compound & symmetry & system & method & result \\
\hline
PdAuSnSb & - & thin film exposing the (11-20) face, ≈8 Å thick, Sn → Pb substitution at the outermost Sn sites & optPBE-vdW & electronic density of states near the Fermi level (within about 0.2 eV) 0.454 states/eV per atom \\
CaPd2InGa & - & thin film exposing the (100) face, slab thickness of about 9 Å, indexed in the ordered cell, Ga atoms nearest the surface replaced with Si & HSE & electronic density of states near the Fermi level (within about 0.2 eV) 0.393 states/eV per atom \\
Co3Pt4Cu & P4/mmm & (110) facet, t_film = 9.5 Å & optB88-vdW & electronic density of states near the Fermi level (within about 0.2 eV) 1.230 states/eV per atom; degree of spin polarisation around EF -68.79 %; largest local spin magnetic moment μ_spin 2.040 μB \\
CaAg2ZnF8 & C2/m & (010) facet, t_film = 3.4 Å & GGA-PBEsol & electronic density of states near the Fermi level (within about 0.2 eV) 0.667 states/eV per atom \\